First-principles data

We ran HSE06 on Na substituting for Mg in MgPdF6 in R-3 (1 in 4) and found that its calculated largest gap near EF is 3.308 eV, its calculated occupied-unoccupied gap is 0.000 eV, its total spin magnetic moment of the cell is 1 μB and its maximum local spin moment is 0.122 μB.
When Ba₅Ca(101̄0) in P6̄2m (6.4 Å film) is calculated with r2SCAN (remark: doubtful: the cells may differ in a second way, such as a distortion that only some of them made, so their differences needn't come from the stated change), the avg. NN distance rNN is 4.293 Å, the geometric slab thickness excluding atomic radii is 4.610 Å and the shortest interatomic distance is 4.288 Å.
We ran r2SCAN+SOC on ZrCu₃(0001) in P6₃/mmc (8.4 Å film) and found that its surface energy is 1.86 J/m2.
When V_Al⁰ (site 3 of 4) in FeAl₅ in P2₁/m (36-atom cell) is calculated with PBEsol, the density of states within about 0.4 eV of the Fermi energy is 0.427 states/eV per atom.
When W substituting for Ti in ScTiO in P4/nmm (1 in 8) is calculated with PBEsol+DMFT, the largest long-lived d-shell local moment in the paramagnetic state is 0.386 μB and the maximum instantaneous local moment of a d shell is 1.642 μB.
We ran PBEsol on As_O (next to 1 W) in wolframite-type MgWO₄ (1 in 16) and found that its total spin magnetic moment of the cell is 1 μB.
When Si₄CSnGe₂ in Cm is calculated with MACE-MPA-0 (machine-learned potential), the isotropic shear modulus μ (Hill approximation) is 32.67 GPa, the isotropic Young's modulus in the Voigt–Reuss–Hill (VRH) scheme is 84.68 GPa, the highest phonon frequency at q = 0 for the cell used in the calculation is 515.2 cm^-1, the Poisson's ratio (Voigt–Reuss–Hill average) is 0.296, the HV (empirical estimate) is 4.933 GPa and the longitudinal acoustic velocity (polycrystalline average) is 5.263 km/s.
When Al_Ga⁰ in Li₃AlGa₂O₆ in C2/m (36-atom cell) is calculated with RS-DDH, the calculated largest gap near EF is 7.560 eV and the calculated occupied-unoccupied gap is 7.560 eV.
We ran HISS on Fe₄Pt₄Ni in I4/mmm and found that its density of states within about 0.2 eV of the Fermi energy is 0.248 states/eV per atom, its spin polarization near EF is -9.66 % and its maximum local spin moment is 3.345 μB.
We ran GAM on a neutral Ru-on-Co antisite (14-fold site) in Ru2Co3Al5 in P4/mmm (40-atom cell) (remark: doubtful) and found that its density of states within about 0.4 eV of the Fermi energy is 0.608 states/eV per atom.
When Ca₃IrO₆ in R3̄ is calculated with PBEsol, the heat of formation is -2.18 eV per atom.
We ran r2SCAN+rVV10 on CoAg in P-3m1 and found that its density of states within about 0.4 eV of the Fermi energy is 0.596 states/eV per atom, its spin polarization near EF is -56.16 % and its maximum local spin moment is 2.065 μB.
When TaNi in P4/nmm is calculated with LDA, the calculated Eg is 0.00 eV.
When Pd₃Te₂ in R32 is calculated with AM05, the density of states within about 0.4 eV of the Fermi energy is 0.386 states/eV per atom.
We ran optB88-vdW on Te_S⁰ (site 5 of 5) in ordered NbWS₂.₅Te₁.₅ in P3m1 (36-atom cell, from the pure elements) (remark: doubtful: it includes the strain energy of another functional's geometry) and found that its defect formation energy is 1.47 eV.
We ran HSE06 on Sn₂HgS₃(100) in I4/mmm (3.9 Å film) and found that its EA is 3.72 eV.
We ran PBEsol on ordered Cd₀.₇₅Hg₀.₂₅Se₀.₂₅S₀.₇₅ in Amm2 (remark: doubtful: the gap is so narrow that the bands may be inverted) and found that its electron band mass is 0.04 m_0.
When TiVMo₂N₄(112̄0) in P3m1 (7.0 Å film) is calculated with PBEsol, the electron work function is 3.85 eV.
We ran PBEsol on Pt₄Cu₃Al(100) in C2/m (3.9 Å film) and found that its density of states within about 0.2 eV of the Fermi energy is 0.549 states/eV per atom.
We ran PBEsol on TaP in I41md and found that its volume per atom is 15.5 Å3/atom.
We ran r2SCAN on BiAs₃ in R3̄m (remark: doubtful: it relaxed to a cell whose proportions differ from the given one's by over 8%) and found that its density of states within about 0.4 eV of the Fermi energy is 0.171 states/eV per atom.
We ran r2SCAN+SOC on ScHfMo₄ in F4̄3m and found that its density of states within about 0.4 eV of the Fermi energy is 0.789 states/eV per atom.
We ran HSE06 on Ca₃Ga₄Si₂(110) in C2/m (7.8 Å film) and found that its calculated Eg is 0.00 eV.
We ran r2SCAN on Fe₄CoAl₂ in R3̄m and found that its density of states within about 0.4 eV of the Fermi energy is 0.657 states/eV per atom, its spin polarization near EF is -39.62 % and its maximum local spin moment is 2.516 μB.
When Ca_La in SrLaAuIn in F4̄3m (1 in 8) is calculated with r2SCAN, the ΔE_sub is 0.33 eV.
We ran r2SCAN+SOC on Ru5Ni2Al7 in P4/mmm and found that its density of states within about 0.4 eV of the Fermi energy is 0.539 states/eV per atom.
When V_As⁰ in In₄N₂PAs in P4̄2m (32-atom cell, from the pure elements) is calculated with PBEsol, the defect formation energy is 0.51 eV.
We ran r2SCAN on Fr₂WBr₆(111) in Fm3̄m (18.5 Å film) and found that its surface energy is 0.09 J/m2.
We ran r2SCAN+rVV10 on N substituting for O (site 4 of 5) in LiHFeAsO5 in P-1 (1 in 20) (remark: not the ground state) and found that its total spin magnetic moment of the cell is 19 μB and its maximum local spin moment is 4.129 μB.
When Snᵢ⁰ in HfSn₃S₆Se₂ in P3m1 (36-atom cell) is calculated with SCAN+rVV10 (remark: doubtful: the moment doesn't fit the electron count, so bands are partly filled on this k-mesh), the total spin magnetic moment of the cell is 0.625 μB and the maximum local spin moment is 0.033 μB.
We ran r2SCAN+rVV10 on Br_S (next to 3 Pb and 2 Sn) in Pb₃SnS₄ in Amm2 (1 in 12) and found that its ΔE_sub is 0.17 eV.
We ran PBEsol on Cs₂AgRhF₆ in Fm3̄m (remark: without LO-TO splitting) and found that its highest optical phonon frequency at Γ is 477 cm^-1.